Simulation summary

orthorhombic BaNb8O14 in Pbam, #55 by DFT (r2SCAN) -> √⟨u²⟩ per Cartesian component for Ba at 298 K 0.078 angstrom, √⟨u²⟩ per Cartesian component for Nb at 298 K 0.053 angstrom, √⟨u²⟩ per Cartesian component for O at 298 K 0.071 angstrom
NbF4 in I4/mmm by r2SCAN+rVV10 -> √⟨u²⟩ per Cartesian component for Nb at 298 K 0.085 angstrom, √⟨u²⟩ per Cartesian component for F at 298 K 0.132 angstrom
triclinic CuLu2O14S2Te2 in P-1, #2 by DFT (r2SCAN) -> √⟨u²⟩ per Cartesian component for Lu at 298 K 0.088 angstrom, √⟨u²⟩ per Cartesian component for Cu at 298 K 0.098 angstrom, √⟨u²⟩ per Cartesian component for Te at 298 K 0.093 angstrom, √⟨u²⟩ per Cartesian component for S at 298 K 0.091 angstrom, √⟨u²⟩ per Cartesian component for O at 298 K 0.116 angstrom
CsCl-type CaPd by DFT (r2SCAN) -> √⟨u²⟩ per Cartesian component for Ca at 298 K 0.109 angstrom, √⟨u²⟩ per Cartesian component for Pd at 298 K 0.136 angstrom